When a (11-20)-oriented Y2BiTe surface (#166) (8.7 Å film) is calculated with AM05, the work function is 3.13 eV.
We ran BEEF-vdW on Tl substituting for Sn in ScCuSnSe2Te (Cmcm) (1 in 6) (remark: doubtful: it includes the strain energy of another functional's geometry) and found that its substitution energy is -0.40 eV.
When Ti4N (#221) is calculated with MS-PBEl, the density of states within about 0.4 eV of the Fermi level is 0.986 states/eV per atom.
When a (11-20)-oriented ZrNb3C3 surface (#160) (4.7 Å film) is calculated with HISS (remark: doubtful: it includes the strain energy of another functional's geometry), the surface energy is 3.14 J/m².
We ran r2SCAN meta-GGA on Ga substituting for Sn in Sn2Ge5Si5 (P-4m2) (1 in 4) and found that its lattice constant a is 4.003 Å, its lattice constant c is 17.22 Å, its mean distance from the doped site to its 4 nearest neighbours is 2.409 Å and its change in volume per atom is -2.042 %.
When a (100)-oriented TaIr surface (#51) (13.7 Å film) is calculated with mBEEF (remark: doubtful: it includes the strain energy of another functional's geometry), the surface energy is 2.43 J/m².
When CdGeAs2 (P-4m2) is calculated with r2SCAN meta-GGA, the density of states within about 0.4 eV of the Fermi level is 0.185 states/eV per atom.
When a neutral Al vacancy in Pt2CuAl (Pmmm) (32-atom cell, from the pure elements) is calculated with HSE06 hybrid DFT (remark: doubtful: it includes the strain energy of another functional's geometry), the formation energy is 3.59 eV.
We ran DFT (PBEsol) on the neutral Nb vacancy (VNb) in Hf3Ta2NbN6 (#156) (48-atom cell) and found that its density of states within about 0.4 eV of the Fermi level is 0.273 states/eV per atom.
We ran DFT (PBEsol) on a (010)-oriented MgCdS2 surface (#59) (7.9 Å film) and found that its electron affinity is 4.20 eV.
We ran DFT (PBEsol) on Zr4PtGa3 (#25) and found that its lattice constant a is 3.801 Å, its lattice constant b is 3.883 Å and its lattice constant c is 10.22 Å.
When a neutral Gd vacancy in Gd2Si2O7 (C2/m) (33-atom cell) is calculated with DFT (PBEsol), the mean outward shift of the defect site's first shell of neighbours is 0.327 Å and the largest shift of a host atom is 0.541 Å.
We ran HSE06 hybrid DFT on Mn incorporated on the Ta sublattice (MnTa) (site 1 of 4) in Ta8Nb2C5 (#2) (1 in 16) and found that its density of states within about 0.4 eV of the Fermi level is 0.225 states/eV per atom, its spin polarisation near the Fermi level is 16.14 %, its net spin moment of the cell is 3.31 μB and its largest spin moment on one atom is 3.726 μB.
When Bi substituting for Po in Cd2SPo (I-42d) (1 in 8) is calculated with r2SCANh, the net spin moment of the cell is 1 μB and the largest spin moment on one atom is 0.201 μB.
When a (110)-oriented ScV4Ru5 surface (#123) (4.2 Å film) is calculated with r2SCAN meta-GGA, the surface energy is 2.29 J/m².
We ran WC on a neutral O interstitial in In2Ga2AlN5 (Cm) (30-atom cell, from the pure elements) (remark: doubtful: it includes the strain energy of another functional's geometry) and found that its formation energy is 0.74 eV.
We ran HSE06 hybrid DFT on Cl incorporated on the O sublattice (ClO) (1-fold site) in SrFeCr2O8 (#147) (1 in 24) and found that its net spin moment of the cell is 15 μB and its largest spin moment on one atom is 4.012 μB.
We ran DFT (PBEsol) on a neutral O interstitial defect (O_i) in InAl5P2As4 (#6) (24-atom cell) and found that its calculated widest gap near the Fermi level is 1.191 eV and its calculated gap between filled and empty levels is 1.191 eV.
When Bi incorporated on the S sublattice (BiS) (site 4 of 4) in 6R-TaS2 (1 in 16) is calculated with DFT-LDA (remark: doubtful: it includes the strain energy of another functional's geometry), the substitution energy is 2.11 eV.
We ran DFT-LDA on the neutral Te vacancy (VTe) (next to 4 Zn) in MgZn6Se5Te2 (#160) (42-atom cell, from the pure elements) (remark: doubtful: the cell isn't fully relaxed) and found that its formation energy is 2.82 eV.
When the (010) surface of Ba3Ge4 (Immm) (10.0 Å film) is calculated with DFT (PBEsol), the surface energy is 0.79 J/m².
We ran DFT (PBEsol) on C incorporated on the P sublattice (CP) in LaRhP (#109) (1 in 10) and found that its substitution energy is 3.35 eV.
When ZrNbTiGe2 (#65) is calculated with WC (remark: doubtful: it includes the strain energy of another functional's geometry), the energy of mixing from Zr2TiGe2 and Nb2TiGe2 in the P4/mbm structure is 3.050 meV/atom.
We ran PET-OMat-S (machine-learned potential) on Rb3KIn4Sb4H4 (#160) and found that its elastic Debye temperature is 167.5 K.